Calculations on a (11-20)-oriented PdAg surface [P-6m2] (4.2 Å thick layer) with optB88-vdW yield a vacuum work function of 4.8 eV.

With DFT-HSE06, we obtain for the (001) surface of CoGa2Al6 [Immm] (6.2 Å film) a vacuum work function of 4.4 eV.

Calculations on a (11-20)-oriented Pt2Al3 surface [P-3m1] (4.2 Å thick layer) with DFT-r2SCAN yield a vacuum work function of 4.9 eV.

With DFT-PBEsol, we obtain for a (110)-oriented TaVWSi6 surface [Fmm2] (7.9 Å thick layer) a vacuum work function of 4.8 eV.

With DFT-HSE06, we obtain for a (110)-oriented slab of ScAuAgGa (approximately 9 Å thick, with Zn on the outermost Ag sites) a vacuum work function of 4.0 eV.

Calculations on a (110)-oriented ZrTaIr2 surface [P4/mmm] (6.3 Å thick layer) with DFT-HSE06 yield a vacuum work function of 4.2 eV.

With mBEEF, we obtain for a (110)-oriented slab of ScHf3Pt2 (roughly 8 angstroms thick, using the ordered phase's crystallographic axes) a vacuum work function of 3.3 eV.

Calculations on a (0001)-oriented Ca4Pd2Au surface [R-3m] (8.1 Å thick layer) with r2SCAN+SOC yield a vacuum work function of 2.6 eV.

With DFT-HSE06, we obtain for a (100)-oriented Co2Ni3Al2 surface [C2/m] (7.5 Å thick layer) (remark: doubtful) a vacuum work function of 4.1 eV.

With DFT-HSE06, we obtain for the (11-20) surface of CaYSeS [R3m] (9.9 Å film) a vacuum work function of 2.3 eV.

With DFT-PBEsol, we obtain for a (110)-oriented ZnGaBi surface [F-43m] (13.9 Å thick layer) (remark: doubtful) a vacuum work function of 4.2 eV.

With HSEsol, we obtain for a (10-10)-oriented Ti3Pd3Ge2Si surface [P-62m] (11.3 Å thick layer) a vacuum work function of 3.7 eV.

With DFT-PBEsol, we obtain for a (001)-oriented NiAu2Zn2 surface [C2/m] (10.6 Å thick layer) a vacuum work function of 4.5 eV.

Calculations on a (110)-oriented Zr4ZnIn surface [C2/m] (10.9 Å thick layer) with DFT-r2SCAN yield a vacuum work function of 3.8 eV.

Calculations on a (110)-oriented HfRhPdSn surface [F-43m] (9.2 Å thick layer) with HSE03 yield a vacuum work function of 4.2 eV.

Calculations on a (100)-oriented VRh surface [Cmmm] (17.3 Å thick layer) with DFT-r2SCAN yield a vacuum work function of 4.6 eV.

Calculations on a (11-20)-oriented Hf4ZnAlN2 surface [P-6m2] (4.8 Å thick layer) with DFT-PBEsol yield a vacuum work function of 3.6 eV.

Calculations on a (100)-oriented Ni2ZrGe2 surface [I4/mmm] (7.6 Å thick layer) with DFT-PBEsol yield a vacuum work function of 4.6 eV.

With DFT (LDA), we obtain for the (110) surface of FeCr2Se4 [C2/m] (6.8 Å film) a vacuum work function of 5.0 eV.

Calculations on a (10-10)-oriented FeNi2 surface [P-62m] (11.7 Å thick layer) with DFT-HSE06 (remark: doubtful: the cells may be in different spin or electronic states, so their differences needn't come from the stated change) yield a vacuum work function of 4.4 eV.

Calculations on the (001) surface of Ba6Mg2In [Fmmm] (9.1 Å film) with DFT-HSE06 yield a vacuum work function of 2.6 eV.

With DFT-PBEsol, we obtain for a (110)-oriented TaCo2In surface [Fm-3m] (8.6 Å thick layer) a vacuum work function of 4.6 eV.

With DFT-r2SCAN, we obtain for a (111)-oriented slab of YbIn3 (approximately 8 Å thick, with Sn on the outermost In sites) a vacuum work function of 4.0 eV.

Calculations on a (11-20)-oriented Nb2CN surface [P3m1] (6.2 Å thick layer) with HISS yield a vacuum work function of 3.8 eV.

Calculations on a freestanding sheet of HfSeTe [C2/m] (2-layer-thick film) with rVV10 yield a vacuum work function of 5.0 eV.

Calculations on a (100)-oriented Ba2Sr8Mg surface [C2/m] (8.3 Å thick layer) with DFT-PBEsol yield a vacuum work function of 2.5 eV.

With DFT-PBEsol, we obtain for a (001)-oriented PdAu2Zn6 surface [C2/m] (7.8 Å thick layer) a vacuum work function of 4.7 eV.

Calculations on a (10-10)-oriented CaCu2Si surface [P6_3/mmc] (10.5 Å thick layer) with DFT (LDA) yield a vacuum work function of 3.8 eV.

Calculations on a (001)-oriented NiCu surface [C2/m] (4.2 Å thick layer) with vdW-DF-cx yield a vacuum work function of 4.6 eV.

Calculations on a (100)-oriented SrMg2PtIn surface [I4mm] (8.7 Å thick layer) with DFT (LDA) yield a vacuum work function of 2.9 eV.

With DFT-r2SCAN, we obtain for a (100)-oriented slab of LaRhPdP2 (roughly 8 angstroms thick, using the ordered phase's crystallographic axes) a vacuum work function of 4.0 eV.

With DFT-r2SCAN, we obtain for a (101)-oriented Hf3RhCo2 surface [P4/mmm] (11.9 Å thick layer) a vacuum work function of 3.8 eV.